Within r²SCAN, the (041) face of Al₄Mo (Cm) is found to have a surface energy per unit area of 1.61 J/m².
The (010) face of GaAsS₃ (Cmc2₁) was studied in r²SCAN+rVV10, where its surface energy per unit area equals 0.14 J/m².